hybrid DFT (HSE06) predicts that cubic NiPd₃Si₈ (Pm3̄m) (remark: doubtful: it includes the strain energy of another functional's geometry) has an energy of mixing from NiSi2 and PdSi2 in the Fm-3m structure of 10.79 meV/atom.
DFT (r2SCAN) gives tetragonal NiPdSi₄ (P4/mmm) (remark: doubtful: the cell and its end members may not have kept one structure) an energy of mixing from NiSi2 and PdSi2 in the Fm-3m structure of 15.22 meV/atom.